When the (010) surface plane of gallium aluminum antimonide (GaAlSb2) (#8) (thickness t = 8.4 Å) is calculated with LDA, the theoretical bandgap energy is 0.00 eV.
We ran r²SCAN on the (11-20) intermetallic PdInSn surface (#156) (thickness t = 8.6 Å) and found that its theoretical bandgap energy is 0.00 eV.
In the lab, bulk YTaO4 (phase not stated) shows an optical gap of 5.0 eV (luminescence excitation spectrum). When the (100) yttrium tantalate surface (#4) (thickness t = 10.3 Å) is calculated with HSE06@PBE, the theoretical bandgap energy is 4.89 eV.
When FeSe2 (Pnnm) is measured, the band gap is 0.9 eV. We ran HSEsol on marcasite-type FeSe2 (Pnnm) (remark: doubtful: the step to a band edge, which was taken from another method's bands, may not hold here) and found that its theoretical bandgap energy is 1.63 eV.